Calculated properties

With r2SCAN+rVV10, we obtain for Ga3Ru(NO2)4(NO3)16 in C2 a bulk modulus of 19 GPa.
Calculations on orthorhombic Al$_2$Mo$_3$O$_{12}$ with DD-r2SCANH with spin-orbit coupling yield an excess of the least direct gap over the band gap by DD-r2SCANH of 0.05 eV.
Calculations on chalcopyrite MgGeP$_2$ with optB86b-vdW yield a volume of 22.2 Å³ per atom.
With DFT-r2SCAN, we obtain for the (105) surface of Cu3Au2 in I4/mmm (slab: large) (remark: relaxed again to a c axis 16% shorter than its try's) an adsorption energy of F by r2SCAN of -0.513 eV.
With DFT-HSE06, we obtain for orthorhombic KIn$_4$Cl$_5$ in Immm a calculated band gap of 2.55 eV.
Calculations on cubic Mg$_{27}$Se$_{26}$S in Fm-3m with r2SCANh yield a volume of 20.3 Å³ per atom.
With DFT-HSE06, we obtain for orthorhombic InSbSe in Pnma a complexity factor of the holes in HSE06 of 2.0, a hole mass in HSE06, in the lightest direction of 0.42 mₑ, a hole mass in HSE06, in the heaviest direction of 0.83 mₑ, a least vertical distance from the holes' band to the next, near its edge, in HSE06 of 0.07 eV, an assured complexity factor of the holes in HSE06 of 2.0 and an assured density-of-states mass of the holes in HSE06 of 0.86 mₑ.
Calculations on cubic Tl$_2$O$_3$ in Ia-3 with r2SCAN+rVV10 yield a surface energy of the lowest termination of (001) of 0.997 J/m².
As measured, WB2 (hexagonal) has a density of 12.75 g/cm³. Calculations on hP6-WB$_2$ (non-spin-polarized) with DFT-r2SCAN yield a density of 11.93 g/cm³, a cohesive energy of 7.15 eV/atom and a states at Fermi level of 0.107 per eV per atom.
With DFT-r2SCAN, we obtain for V5GaC2 in P63/mmc an energy of formation of -0.45 eV per atom.
Calculations on orthorhombic Zr$_3$PtC in Cmcm with DFT-r2SCAN yield a volume of 17.7 Å³ per atom.
With DD-r2SCANH with spin-orbit coupling, we obtain for Ge2ON2 in Cmc21 a calculated band gap of 5.56 eV.
With DFT-r2SCAN, we obtain for tetragonal Ag$_2$MgSnTe$_4$ in I-4 a volume of 33.6 Å³ per atom.
Calculations on the (100) surface of orthorhombic TiSnO$_4$ in Cmmm with DFT-r2SCAN (remark: on (100), nearest to O and Ti) yield a barrier to splitting adsorbed H2 in r2SCAN of 0.22 eV and a transition-state energy for splitting H2 in r2SCAN of -0.04 eV.
Calculations on the (100) surface of tetragonal Fe$_2$CoAl in P4/nmm with DFT-r2SCAN (remark: on (100), O next to Al and Co, H to Co and Fe) yield an energy of H2O's fragments side by side in r2SCAN of -1.50 eV.
Calculations on tetragonal Ta$_2$Mo in I4/mmm with RPBE (remark: +1.00 eV on another face) yield an adsorption energy of H less that of N by RPBE of 1.575 eV.